Relaxed structures from a DFT study of Sr on Ga's site in Ga3AlAs4 (P-43m)

They can include metastable forms and reference structures, such as a clean host or a free molecule. Learned potentials proposed many of the starting structures, and made any amorphous part.

A periodic cell (Al12As48Ga35Sr, charge -1), relaxed in r2SCAN:
96
Lattice="5.6712 11.3425 5.6712 5.6712 5.6712 -11.3425 -5.6712 11.3425 -5.6712" pbc="T T T"
Ga 2.837 11.346 -14.163
Ga 0.01 14.194 -14.173
As 1.426 15.609 -12.751
Al 0.019 11.347 -11.343
Ga 2.834 14.174 -11.344
Al -0.017 16.975 -11.303
Ga 2.851 19.863 -11.337
As 3.732 10.469 -10.467
As 1.345 12.844 -9.909
As -1.45 15.605 -9.887
As 4.261 15.595 -9.929
As 1.424 18.424 -9.934
As 7.081 18.418 -9.927
As 4.255 21.277 -9.937
Sr 5.325 8.824 -8.738
Ga 5.637 19.852 -8.551
Ga 0.01 8.507 -8.51
Ga -2.811 11.352 -8.508
Ga 2.748 11.435 -8.495
Ga -0.04 14.228 -8.5
Ga 5.678 14.171 -8.511
Ga 2.836 17.011 -8.508
Ga 0.002 19.843 -8.517
Ga 2.845 22.694 -8.503
As 7.024 21.243 -7.152
As 1.443 9.902 -7.078
As 4.277 12.746 -7.076
As -1.373 12.761 -7.11
As 1.417 15.601 -7.086
As 7.092 15.593 -7.085
As 4.262 18.424 -7.098
As 1.418 21.268 -7.093
As 4.263 24.112 -7.08
As 7.218 10.051 -6.968
As 4.148 6.928 -6.947
Ga 2.834 2.841 -5.661
Ga -2.826 8.514 -5.68
Al -5.614 11.315 -5.687
Al 0.026 11.351 -5.695
Ga -2.804 14.115 -5.674
Ga 2.839 14.174 -5.678
Ga 8.527 14.187 -5.66
Al 0.002 17.006 -5.669
Al 5.678 17.014 -5.668
Ga 2.847 19.848 -5.681
Ga 8.432 19.827 -5.748
Al -0.008 5.676 -5.649
Ga 2.823 8.436 -5.629
Al 5.739 11.372 -5.627
As 4.267 9.92 -4.273
As -1.397 9.954 -4.299
As -4.17 12.664 -4.329
As 1.428 12.756 -4.253
As -1.418 15.596 -4.257
As 4.252 15.596 -4.258
As 1.426 18.425 -4.271
As 4.267 21.27 -4.262
As 1.368 7.1 -4.21
As 7.092 12.812 -4.204
As 9.935 15.614 -4.25
As 7.102 18.409 -4.236
Ga -0.022 8.569 -2.877
Ga -2.821 11.327 -2.862
Ga 0.033 19.864 -2.863
Ga 0.004 2.841 -2.821
Ga 2.804 5.68 -2.824
Ga 2.844 11.32 -2.844
Ga -0.002 14.175 -2.838
Ga 5.642 14.182 -2.804
Ga -2.779 17.042 -2.787
Ga 2.839 17.015 -2.837
Ga 8.482 16.958 -2.777
As -1.404 7.175 -1.485
As 1.441 21.256 -1.456
As 1.431 4.239 -1.388
As 4.256 7.082 -1.418
As 1.416 9.925 -1.426
As 4.237 12.742 -1.414
As -1.419 12.753 -1.42
As 1.419 15.595 -1.417
As 7.037 15.569 -1.388
As 4.262 18.429 -1.417
As -1.361 18.48 -1.419
Al 0.011 5.764 -0.09
Ga 2.833 8.5 -0.006
Al 0.002 11.338 -0.013
Al 5.676 11.345 -0.001
Ga 2.83 14.169 0.008
Al 0.013 17.025 0.001
As 1.435 7.073 1.428
As 4.256 9.924 1.402
As 7.089 12.759 1.423
As 4.247 15.592 1.426
As 1.428 18.44 1.42
Ga 2.843 11.338 2.836
As 4.27 12.743 4.264

A periodic cell (Al12As48Ga35Sr, atomic moments summing to 0.6 μB), relaxed in r2SCAN:
96
Lattice="5.6712 11.3425 5.6712 5.6712 5.6712 -11.3425 -5.6712 11.3425 -5.6712" pbc="T T T"
Ga 0.003 14.198 -14.183
As 1.412 15.625 -12.767
As 1.868 21.662 -12.306
Ga 2.828 14.203 -11.363
Al -0.049 17.009 -11.353
Ga 2.937 19.771 -11.256
As 3.885 10.234 -10.317
As 7.075 12.731 -9.927
As 1.359 12.836 -9.948
As -1.439 15.609 -9.916
As 4.259 15.594 -9.928
As 1.406 18.404 -9.927
As 4.302 21.272 -9.887
Ga 2.834 5.658 -8.474
Sr 5.713 9.122 -8.453
Ga -2.814 11.359 -8.517
Ga 2.735 11.404 -8.536
Ga -0.027 14.223 -8.514
Ga 5.676 14.172 -8.508
Ga 2.837 17.003 -8.501
Ga 0.009 19.849 -8.51
Ga 5.677 19.831 -8.507
Ga 2.844 22.691 -8.494
As 4.212 7.041 -7.059
As 1.428 9.908 -7.093
As 4.26 12.731 -7.103
As -1.38 12.769 -7.118
As 1.422 15.589 -7.086
As 7.089 15.594 -7.091
As 4.26 18.42 -7.091
As 1.418 21.27 -7.088
As 7.047 21.269 -7.129
As 4.257 24.12 -7.089
Ga 8.42 19.781 -5.762
Ga 2.829 2.843 -5.668
Al -0.008 5.689 -5.655
Ga 2.828 8.44 -5.668
Ga -2.827 8.517 -5.689
Al -5.628 11.342 -5.676
Al 0.014 11.347 -5.7
Ga -2.829 14.113 -5.686
Ga 2.834 14.163 -5.669
Ga 8.522 14.199 -5.663
Al 0.006 17.005 -5.673
Al 5.667 17.001 -5.669
Ga 2.843 19.845 -5.68
Al 5.667 22.692 -5.681
Al 5.675 11.431 -5.555
As -1.4 9.942 -4.292
As 4.252 9.909 -4.264
As -4.224 12.724 -4.296
As 1.419 12.746 -4.254
As -1.413 15.576 -4.267
As 4.25 15.588 -4.256
As 9.935 15.62 -4.258
As 1.421 18.427 -4.27
As 4.258 21.272 -4.268
As 1.388 7.099 -4.225
As 7.1 12.841 -4.179
As 7.082 18.406 -4.247
Ga -0.004 8.557 -2.872
Ga -2.843 11.335 -2.892
Ga 0.054 19.892 -2.865
Ga 2.816 5.675 -2.834
Ga 2.842 11.332 -2.833
Ga 0.011 14.178 -2.832
Ga 5.651 14.216 -2.779
Ga 2.836 17.016 -2.844
Ga -2.719 17.092 -2.846
Ga 5.67 19.85 -2.848
As -1.433 7.165 -1.487
As 1.42 4.242 -1.411
As 4.262 7.076 -1.424
As 1.423 9.918 -1.416
As -1.407 12.73 -1.44
As 4.245 12.756 -1.411
As 1.422 15.601 -1.416
As 7.068 15.611 -1.388
As 4.256 18.43 -1.426
As -1.34 18.509 -1.415
As 1.443 21.283 -1.441
Al -0.023 5.739 -0.113
Ga 2.841 8.486 -0.009
Al 0.009 11.332 -0.006
Al 5.671 11.345 -0.003
Ga 2.832 14.175 0.007
Al 0.015 17.021 0
As 4.255 9.918 1.399
As 1.415 12.749 1.414
As 7.086 12.76 1.415
As 4.25 15.6 1.415
As 1.421 18.449 1.41
Ga 2.842 11.331 2.824
Ga 5.667 14.182 2.833
Ga 2.829 17.017 2.825
As 4.265 12.737 4.242

A periodic cell (Al12As48Ga35Sr, charge -1), relaxed in r2SCAN:
96
Lattice="5.6712 11.3425 5.6712 5.6712 5.6712 -11.3425 -5.6712 11.3425 -5.6712" pbc="T T T"
Ga 2.824 11.353 -14.179
Ga -0.003 14.199 -14.184
As 1.406 15.628 -12.767
As 1.962 21.846 -12.215
Al -0.003 11.358 -11.35
Al 5.609 11.368 -11.38
Ga 2.818 14.197 -11.363
Al 5.652 22.7 -11.35
Ga 2.833 8.526 -11.346
Al -0.069 16.981 -11.326
Al 5.662 17.03 -11.346
Ga 2.92 19.844 -11.267
As 4.168 10.018 -10.025
As 1.387 12.804 -9.945
As -1.432 15.574 -9.885
As 4.251 15.601 -9.937
As 1.396 18.425 -9.95
As 7.077 18.433 -9.914
As 4.322 21.259 -9.855
Ga 2.801 11.362 -8.573
Ga 0.007 8.51 -8.515
Ga -2.805 11.365 -8.52
Ga 0.009 14.191 -8.51
Ga 5.671 14.18 -8.508
Ga 2.835 17.023 -8.521
Ga 5.709 19.86 -8.458
Ga 2.83 22.703 -8.517
Sr 5.99 8.786 -8.177
As 1.431 9.926 -7.099
As -1.361 12.759 -7.119
As 4.238 12.752 -7.109
As 1.424 15.607 -7.094
As 7.086 15.601 -7.089
As 4.26 18.427 -7.093
As 9.922 18.43 -7.085
As 1.412 21.276 -7.096
As 7.094 21.28 -7.073
As 4.249 24.117 -7.091
As 4.114 6.955 -6.989
Ga 2.828 2.844 -5.666
Ga -2.833 8.515 -5.681
Ga 2.792 8.454 -5.653
Al 0.017 11.336 -5.689
Ga -2.818 14.125 -5.724
Ga 2.838 14.181 -5.677
Ga 8.511 14.181 -5.666
Al -0.003 17.013 -5.684
Al 5.665 17.012 -5.666
Ga 2.84 19.85 -5.686
Al -0.019 5.698 -5.641
Al 5.661 11.45 -5.583
As -4.166 12.642 -4.399
As -1.375 9.906 -4.277
As 4.24 9.921 -4.277
As 1.414 12.764 -4.26
As -1.427 15.586 -4.284
As 9.92 15.614 -4.261
As 1.417 18.432 -4.279
As 7.087 18.427 -4.264
As 4.261 21.272 -4.269
As 1.38 7.094 -4.204
As 7.054 12.859 -4.168
As 4.247 15.601 -4.246
Ga -2.826 11.308 -2.91
Ga -2.743 17.112 -2.87
Ga 0.063 19.903 -2.867
Ga -0.004 2.839 -2.829
Ga 2.816 5.664 -2.827
Ga -0.007 8.523 -2.826
Ga 5.667 8.514 -2.848
Ga 2.83 11.341 -2.842
Ga -0.008 14.186 -2.84
Ga 5.64 14.23 -2.757
Ga 2.826 17.023 -2.844
Ga 8.461 16.98 -2.82
As -1.338 18.526 -1.452
As 1.457 21.282 -1.456
As 1.403 4.258 -1.401
As -1.435 7.133 -1.447
As 4.248 7.09 -1.424
As 1.409 9.941 -1.412
As -1.437 12.748 -1.444
As 4.226 12.762 -1.408
As 1.405 15.608 -1.418
As 7.048 15.616 -1.366
As 4.252 18.436 -1.425
Ga 2.832 8.514 -0.005
Al 5.664 11.352 -0.009
Ga 2.816 14.183 0.01
Al 0.018 22.656 -0.042
As 1.398 7.086 1.393
As 4.258 9.934 1.403
As 7.083 12.761 1.414
As 4.241 15.601 1.423
As 1.408 18.442 1.407
Ga 2.84 11.345 2.832

A periodic cell (Al12As48Ga35Sr, charge -1), relaxed in r2SCAN:
96
Lattice="5.6712 11.3425 5.6712 5.6712 5.6712 -11.3425 -5.6712 11.3425 -5.6712" pbc="T T T"
Ga -0.003 14.179 -14.169
As 1.41 15.61 -12.761
As 4.25 18.417 -12.758
Ga 2.813 14.177 -11.343
Al -0.032 16.94 -11.278
Al 5.664 16.999 -11.342
Ga 2.89 19.853 -11.293
Al 5.672 22.682 -11.339
As 3.995 10.183 -10.208
As 7.083 12.744 -9.922
As 1.352 12.814 -9.929
As -1.446 15.562 -9.862
As 4.243 15.589 -9.923
As 1.409 18.424 -9.935
As 7.067 18.417 -9.918
As 4.282 21.27 -9.888
As 7.082 24.108 -9.928
Ga -2.815 11.347 -8.504
Ga 2.767 11.398 -8.545
Ga -0.023 14.182 -8.481
Ga 5.667 14.163 -8.506
Ga 2.828 17.009 -8.505
Ga 8.506 17.005 -8.504
Ga 5.661 19.844 -8.5
Ga 2.832 22.692 -8.5
Ga 8.497 22.686 -8.502
Sr 5.552 8.646 -8.394
As 1.434 9.907 -7.095
As -1.377 12.742 -7.093
As 4.254 12.739 -7.09
As 1.417 15.595 -7.084
As 7.087 15.585 -7.087
As 4.255 18.413 -7.084
As 9.921 18.418 -7.081
As 1.412 21.263 -7.094
As 7.043 21.266 -7.123
As 4.249 24.107 -7.077
As 4.023 6.818 -6.855
As 7.359 10.194 -6.832
Al 0.018 11.32 -5.68
Ga -2.813 14.123 -5.685
Ga 2.836 14.164 -5.673
Ga 8.518 14.179 -5.657
Al -0.008 16.992 -5.668
Al 5.669 16.993 -5.663
Ga 2.837 19.839 -5.68
Ga 8.446 19.848 -5.728
Al 5.665 22.679 -5.67
Al -0.021 5.668 -5.64
Ga 2.776 8.444 -5.614
Al 5.712 11.401 -5.606
As -4.16 12.638 -4.369
As -1.397 9.917 -4.276
As 4.256 9.912 -4.276
As 1.416 12.747 -4.256
As -1.423 15.582 -4.252
As 1.417 18.417 -4.275
As 7.081 18.419 -4.256
As 4.252 21.261 -4.259
As 1.351 7.086 -4.19
As 7.074 12.826 -4.187
As 4.242 15.587 -4.247
As 9.925 15.607 -4.245
Ga -2.819 11.317 -2.87
Ga 0.042 19.865 -2.86
Ga 2.805 5.66 -2.818
Ga -0.034 8.531 -2.832
Ga 5.663 8.494 -2.838
Ga 2.83 11.311 -2.842
Ga -0.003 14.164 -2.83
Ga 5.622 14.174 -2.778
Ga 8.431 16.939 -2.81
Ga 2.828 17.008 -2.834
Ga -2.755 17.074 -2.817
Ga 5.67 19.84 -2.836
As -1.437 7.141 -1.45
As 1.438 21.257 -1.452
As 1.408 4.235 -1.395
As 4.248 7.076 -1.414
As 1.412 9.917 -1.412
As 4.22 12.727 -1.401
As 1.412 15.591 -1.414
As 7.019 15.56 -1.38
As 4.254 18.421 -1.415
As -1.351 18.492 -1.418
Al -0.024 5.723 -0.063
Ga 2.828 8.49 0.008
Al 5.666 11.327 0.002
Ga 2.816 14.158 0.015
Ga 8.493 14.17 0.018
Ga 2.839 19.845 -0.005
Al 0.03 22.649 -0.025
As 4.249 9.92 1.412
As 7.077 12.744 1.422
As 4.234 15.582 1.429
Ga 5.665 14.165 2.848

A periodic cell (Al6As24Ga17Sr, charge -1), relaxed in r2SCAN:
48
Lattice="-5.6712 -5.6712 5.6712 -5.6712 5.6712 5.6712 -5.6712 0 -11.3425" pbc="T T T"
As -9.96 -1.479 -7.038
As -7.265 1.162 -6.903
Ga -8.464 -2.892 -5.673
Ga -8.556 2.777 -5.665
Al -5.693 -0.085 -5.608
As -9.787 -4.459 -4.404
As -4.239 1.383 -4.268
As -12.751 4.251 -4.258
As -7.086 -1.48 -4.18
As -9.957 1.406 -4.224
Sr -11.364 -2.706 -2.787
Ga -2.835 -0.024 -2.839
Ga -8.43 0.065 -2.824
Ga -11.344 2.834 -2.831
Ga -5.674 -2.826 -2.737
As -4.243 -1.403 -1.371
As -12.732 1.403 -1.443
As -7.012 1.478 -1.429
As -9.923 4.252 -1.418
As -9.657 -1.144 -1.143
Al -5.674 0.009 0.011
Ga -8.514 2.821 -0.015
Ga -8.446 -2.832 0.062
Al -11.317 0.072 0.069
As -12.725 -1.476 1.361
As -4.227 1.393 1.403
As -7.093 4.269 1.369
As -7.059 -1.402 1.471
As -9.941 1.492 1.487
Ga -5.66 2.851 2.737
Ga -11.298 -2.824 2.781
Ga -14.128 -0.079 2.796
Ga -8.501 0.034 2.832
Ga -5.708 -2.832 2.887
Ga -2.893 -0.092 2.859
As -9.945 -1.395 4.198
As -7.065 1.494 4.179
As -4.246 4.2 4.182
As -7.099 -4.292 4.263
As -12.78 1.388 4.263
Ga -8.558 -2.831 5.602
Al -5.687 0.072 5.598
Al -5.637 5.599 5.614
Al -11.336 0.009 5.659
Ga -8.491 2.822 5.681
As -7.324 -1.164 6.815
As -9.989 1.474 7.095
Ga -8.567 0.056 8.479

A periodic cell (Al12As48Ga35Sr, charge -1), relaxed in r2SCAN:
96
Lattice="5.6712 11.3425 5.6712 5.6712 5.6712 -11.3425 -5.6712 11.3425 -5.6712" pbc="T T T"
Ga 0.005 14.176 -14.17
As 1.416 15.606 -12.758
As 4.252 18.413 -12.754
Ga 2.826 14.173 -11.343
Al -0.035 16.943 -11.284
Al 5.667 16.993 -11.339
Ga 2.892 19.852 -11.285
As 4.03 10.143 -10.157
As 7.086 12.735 -9.922
As 1.372 12.797 -9.939
As -1.44 15.556 -9.867
As 4.25 15.584 -9.918
As 1.411 18.418 -9.933
As 7.074 18.41 -9.918
As 4.291 21.263 -9.882
Ga -2.808 11.34 -8.505
Ga 2.778 11.383 -8.536
Ga -0.002 14.173 -8.503
Ga 5.672 14.153 -8.503
Ga 2.832 17.002 -8.502
Ga -0.006 19.83 -8.509
Ga 5.673 19.837 -8.497
Ga 2.836 22.686 -8.498
Ga 8.502 22.68 -8.502
Sr 5.674 8.577 -8.446
As 1.434 9.904 -7.091
As -1.356 12.737 -7.11
As 4.253 12.738 -7.085
As 1.42 15.584 -7.086
As 7.089 15.58 -7.086
As 4.263 18.408 -7.085
As 9.925 18.412 -7.077
As 1.413 21.258 -7.093
As 7.056 21.26 -7.117
As 4.255 24.102 -7.078
As 4.051 6.852 -6.879
As 7.354 10.195 -6.818
Al 0.022 11.316 -5.677
Ga -2.791 14.118 -5.707
Ga 2.841 14.161 -5.667
Ga 8.518 14.17 -5.656
Al -0.005 16.98 -5.67
Al 5.674 16.99 -5.66
Ga 2.841 19.833 -5.683
Ga 8.46 19.849 -5.714
Al 5.669 22.671 -5.673
Ga 2.827 25.506 -5.654
Al -0.015 5.662 -5.639
Ga 2.785 8.446 -5.619
Al 5.702 11.397 -5.6
As -4.093 12.564 -4.435
As -1.376 9.895 -4.272
As 4.255 9.908 -4.269
As 1.418 12.744 -4.252
As 1.424 18.403 -4.281
As 7.087 18.414 -4.254
As 4.257 21.252 -4.262
As 1.367 7.075 -4.194
As 7.076 12.817 -4.187
As -1.425 15.575 -4.25
As 4.249 15.582 -4.244
As 9.928 15.6 -4.246
Ga -2.794 11.291 -2.866
Ga 0.046 19.845 -2.868
Ga 2.816 5.654 -2.817
Ga -0.014 8.51 -2.827
Ga 2.834 11.31 -2.837
Ga -0.001 14.157 -2.827
Ga 5.635 14.172 -2.777
Ga 8.446 16.944 -2.805
Ga 2.834 17 -2.832
Ga -2.758 17.067 -2.81
Ga 5.676 19.835 -2.835
As 1.445 21.236 -1.468
As 1.413 4.232 -1.394
As -1.43 7.128 -1.447
As 4.253 7.071 -1.409
As 1.416 9.913 -1.411
As 4.229 12.727 -1.4
As 1.417 15.584 -1.412
As 7.032 15.562 -1.378
As 4.26 18.413 -1.415
As -1.348 18.483 -1.416
Al -0.03 5.708 -0.051
Ga 2.83 8.486 0.01
Al 5.67 11.322 0.004
Ga 2.823 14.154 0.017
Al 0.006 17.004 0.005
Ga 2.846 19.839 -0.005
Al 0.031 22.62 -0.047
As 4.254 9.911 1.415
As 7.082 12.738 1.424
As 4.242 15.576 1.432
As 1.417 18.432 1.414
Ga 2.839 11.328 2.84
Ga 5.672 14.157 2.852

A periodic cell (Al6As24Ga17Sr, atomic moments summing to 0.6 μB), relaxed in r2SCAN with forces of up to 0.11 eV/Å left:
48
Lattice="-5.6712 -5.6712 5.6712 -5.6712 5.6712 5.6712 -5.6712 0 -11.3425" pbc="T T T"
Ga -8.486 -0.072 -8.462
As -9.908 -1.483 -7.06
As -9.865 4.199 -7.119
As -7.158 1.188 -6.905
Ga -8.466 -2.916 -5.635
Al -5.627 -0.095 -5.595
Ga -8.491 2.748 -5.636
As -9.867 -4.327 -4.269
As -12.718 4.247 -4.257
As -7.068 -1.473 -4.199
As -9.919 1.393 -4.19
Sr -11.778 -2.486 -2.978
Ga -5.66 -2.836 -2.776
Ga -8.434 -0.007 -2.779
Ga -2.805 -0.015 -2.837
Ga -11.323 2.843 -2.819
As -4.225 -1.407 -1.405
As -12.697 1.394 -1.421
As -7.012 1.441 -1.417
As -9.884 4.234 -1.41
As -9.763 -1.331 -1.272
Ga -8.449 -2.846 0.038
Al -16.917 -0.036 -0.002
Al -11.25 0.014 0.045
Al -5.629 0.006 0.007
Ga -8.469 2.82 -0.015
As -9.885 -4.276 1.424
As -12.732 -1.437 1.384
As -7.059 -1.389 1.433
As -4.2 1.399 1.439
As -7.064 4.273 1.382
As -9.908 1.479 1.453
Ga -11.329 -2.844 2.777
Ga -14.148 -0.03 2.814
Ga -8.487 0.034 2.808
Ga -5.634 2.882 2.756
Ga -5.708 -2.789 2.861
As -9.947 -1.394 4.177
As -7.058 1.504 4.174
As -7.033 -4.294 4.25
As -12.749 1.401 4.259
Ga -8.572 -2.911 5.544
Al -5.579 0.119 5.547
Al -11.327 0.015 5.652
Ga -8.473 2.856 5.67
As -7.582 -0.889 6.508
As -9.981 1.506 7.08
Ga -8.595 0.124 8.529

A periodic cell (Al12As48Ga35Sr, atomic moments summing to 0.6 μB), relaxed in r2SCAN with forces of up to 0.11 eV/Å left:
96
Lattice="5.6712 11.3425 5.6712 5.6712 5.6712 -11.3425 -5.6712 11.3425 -5.6712" pbc="T T T"
Ga 0.017 14.187 -14.172
Ga 2.864 22.679 -14.136
As 1.455 15.603 -12.777
Ga 2.83 19.882 -11.376
Al -0.005 11.355 -11.348
Ga -2.83 14.181 -11.334
Ga 2.852 14.198 -11.34
Al 0.082 16.917 -11.241
As 3.872 10.419 -10.413
As 4.249 21.282 -9.952
As 1.355 12.84 -9.936
As -1.413 15.562 -9.871
As 4.275 15.61 -9.923
As 1.452 18.444 -9.916
Sr 5.009 8.541 -8.583
Ga 5.631 19.845 -8.558
Ga 0.01 8.514 -8.509
Ga -2.812 11.343 -8.502
Ga 2.774 11.467 -8.509
Ga -0.02 14.188 -8.454
Ga 5.692 14.191 -8.511
Ga 2.855 17.018 -8.495
Ga 0.012 19.848 -8.507
Ga 2.843 22.694 -8.516
As 7.018 21.284 -7.167
As 1.468 9.911 -7.1
As 7.113 9.954 -7.086
As -1.382 12.735 -7.078
As 4.289 12.767 -7.083
As 1.43 15.605 -7.08
As 7.113 15.603 -7.082
As 4.276 18.432 -7.08
As 1.43 21.276 -7.092
As 4.257 24.115 -7.092
As 3.979 6.699 -6.699
Ga 8.436 19.857 -5.795
Al 0 5.683 -5.661
Ga -2.817 8.521 -5.683
Al -5.588 11.338 -5.683
Al 0.048 11.342 -5.677
Al 5.748 11.349 -5.674
Ga -2.8 14.136 -5.66
Ga 2.855 14.185 -5.674
Ga 8.536 14.185 -5.663
Al 0.008 17.01 -5.668
Al 5.703 17.02 -5.668
Ga 2.844 19.85 -5.677
Ga 2.801 8.49 -5.574
As -1.39 9.945 -4.284
As 4.285 9.936 -4.263
As -4.203 12.732 -4.292
As 1.442 12.765 -4.253
As -1.404 15.599 -4.253
As 4.271 15.608 -4.259
As 9.96 15.615 -4.259
As 1.431 18.426 -4.266
As 4.268 21.27 -4.262
As 1.364 7.093 -4.188
As 7.095 12.792 -4.237
As 7.13 18.445 -4.239
Ga -2.811 11.362 -2.879
Ga 0.019 19.846 -2.858
Ga 0.016 2.85 -2.835
Ga -2.826 5.685 -2.847
Ga 2.849 5.681 -2.829
Ga -0.015 8.569 -2.841
Ga 2.848 11.332 -2.839
Ga 0.012 14.183 -2.836
Ga 5.634 14.151 -2.831
Ga 8.46 16.913 -2.813
Ga 2.848 17.017 -2.839
As -1.417 7.155 -1.464
As 1.432 21.249 -1.453
As 1.458 4.241 -1.414
As 4.269 7.095 -1.413
As 1.427 9.937 -1.415
As 4.244 12.74 -1.405
As -1.409 12.766 -1.424
As 7.024 15.545 -1.4
As 1.431 15.605 -1.416
As 4.27 18.435 -1.421
As -1.383 18.453 -1.419
Al 0.097 5.788 -0.108
Ga 2.853 8.521 0
Al 5.689 11.347 0.001
Al 0.008 11.355 -0.01
Ga 2.839 14.18 0.002
Al 0.017 17.027 -0.002
As 1.459 7.101 1.433
As 4.272 9.938 1.413
As 1.422 12.761 1.415
As 7.102 12.759 1.426
As 4.26 15.6 1.418
As 1.434 18.449 1.41
Ga 2.851 11.349 2.834
As 4.286 12.759 4.256

A periodic cell (Al6As24Ga17Sr, charge -1), relaxed in r2SCAN:
48
Lattice="-5.6712 -5.6712 5.6712 -5.6712 5.6712 5.6712 -5.6712 0 -11.3425" pbc="T T T"
As -9.944 -1.454 -7.033
As -7.176 1.295 -7.04
Ga -8.495 -2.929 -5.69
Ga -8.554 2.749 -5.7
Al -5.756 -0.051 -5.65
As -9.854 -4.441 -4.388
As -4.288 1.375 -4.262
As -7.124 -1.474 -4.207
As -9.984 1.396 -4.25
Ga -2.865 -0.015 -2.832
Ga -8.442 0.086 -2.844
Ga -11.356 2.837 -2.845
Ga -5.695 -2.784 -2.739
Sr -11.058 -2.48 -2.65
As -12.75 1.388 -1.475
As -7.134 -4.274 -1.435
As -4.275 -1.382 -1.354
As -7.027 1.506 -1.442
As -9.953 4.257 -1.415
As -9.433 -0.904 -0.878
Al -5.725 0.015 0.025
Ga -8.546 2.825 -0.008
Ga -8.454 -2.876 0.092
Al -11.375 0.087 0.089
As -12.761 -1.482 1.362
As -1.445 -1.427 1.418
As -4.273 1.399 1.41
As -7.126 4.262 1.388
As -7.064 -1.434 1.504
As -9.983 1.508 1.505
Ga -11.306 -2.79 2.795
Ga -14.173 -0.076 2.777
Ga -8.525 0.034 2.829
Ga -5.685 2.852 2.771
Ga -5.685 -2.833 2.91
Ga -2.885 -0.043 2.861
As -9.952 -1.38 4.221
As -7.102 1.486 4.199
As -4.269 4.208 4.201
As -7.119 -4.285 4.262
Ga -8.577 -2.844 5.617
Al -5.75 0.032 5.613
Al -5.682 5.598 5.624
Al -11.382 0.009 5.66
Ga -8.535 2.824 5.687
As -7.276 -1.293 6.897
As -10.005 1.449 7.097
Ga -8.574 0.008 8.447

A periodic cell (Al6As24Ga17Sr, charge +1, net moment 2 μB), relaxed in HSE06:
48
Lattice="-5.6712 -5.6712 5.6712 -5.6712 5.6712 5.6712 -5.6712 0 -11.3425" pbc="T T T"
Ga -8.491 -0.054 -8.468
As -9.9 -1.498 -7.063
As -7.092 1.331 -7.076
Al -5.703 -0.051 -5.678
Ga -8.514 2.704 -5.694
Al -11.306 5.63 -5.659
Ga -8.5 -2.963 -5.647
As -9.932 -4.314 -4.255
As -7.075 -1.499 -4.252
As -4.268 1.348 -4.249
As -9.958 1.362 -4.212
As -12.75 4.235 -4.249
Ga -8.376 0.04 -2.871
Ga -5.669 -2.822 -2.767
Sr -11.357 -2.201 -2.812
Ga -2.832 -0.048 -2.838
Ga -11.342 2.83 -2.833
As -12.723 1.359 -1.456
As -4.239 -1.424 -1.383
As -7.025 1.453 -1.412
As -9.927 4.236 -1.425
As -9.462 -1.049 -0.94
Al -5.665 -0.02 0.01
Ga -8.514 2.827 -0.023
Ga -8.405 -2.98 0.1
Al -11.378 0.057 0.128
As -12.785 -1.493 1.387
As -4.255 1.358 1.443
As -7.095 4.244 1.384
As -7.062 -1.424 1.459
As -9.918 1.466 1.471
Ga -11.321 -2.838 2.78
Ga -14.197 -0.042 2.791
Ga -8.503 -0.001 2.834
Ga -5.663 2.851 2.771
Ga -5.689 -2.843 2.885
As -7.069 -4.323 4.247
As -9.947 -1.423 4.208
As -12.752 1.357 4.228
As -7.087 1.462 4.201
As -4.257 4.178 4.256
Al -5.624 0.052 5.547
Ga -8.604 -2.979 5.566
Al -11.344 -0.022 5.661
Ga -8.491 2.827 5.689
As -7.539 -1.055 6.611
As -9.983 1.454 7.077
Ga -8.633 0.044 8.535

A periodic cell (Al6As24Ga17Sr, net moment 1 μB), relaxed in HSE06 with forces of up to 0.15 eV/Å left:
48
Lattice="-5.6712 -5.6712 5.6712 -5.6712 5.6712 5.6712 -5.6712 0 -11.3425" pbc="T T T"
Ga -8.491 -0.052 -8.46
As -9.9 -1.492 -7.052
As -7.078 1.337 -7.089
Al -5.714 -0.053 -5.677
Ga -8.518 2.692 -5.703
Al -11.299 5.628 -5.663
Ga -8.503 -2.975 -5.643
As -4.269 1.349 -4.254
As -12.751 4.236 -4.25
As -9.949 -4.31 -4.244
As -7.082 -1.497 -4.243
As -9.958 1.355 -4.216
Ga -5.672 -2.82 -2.761
Sr -11.34 -2.18 -2.799
Ga -8.395 0.026 -2.84
Ga -2.831 -0.04 -2.837
Ga -11.344 2.819 -2.835
As -12.729 1.352 -1.456
As -4.241 -1.416 -1.377
As -7.024 1.457 -1.421
As -9.929 4.236 -1.425
As -9.491 -1.084 -0.954
Al -5.674 -0.014 0.018
Ga -8.515 2.822 -0.022
Ga -8.404 -2.955 0.108
Al -11.357 0.046 0.116
As -12.793 -1.492 1.376
As -4.245 1.363 1.432
As -7.094 4.256 1.374
As -7.054 -1.421 1.482
As -9.93 1.474 1.474
Ga -11.328 -2.826 2.771
Ga -14.201 -0.041 2.78
Ga -8.502 0.012 2.838
Ga -5.662 2.854 2.76
Ga -5.682 -2.834 2.892
As -9.958 -1.424 4.183
As -12.761 1.36 4.234
As -7.071 1.474 4.196
As -4.256 4.183 4.243
As -7.073 -4.317 4.253
Ga -8.602 -2.943 5.562
Al -5.661 0.036 5.564
Al -11.333 -0.016 5.65
Ga -8.491 2.818 5.688
As -7.482 -1.118 6.654
As -9.983 1.456 7.087
Ga -8.61 0.019 8.495
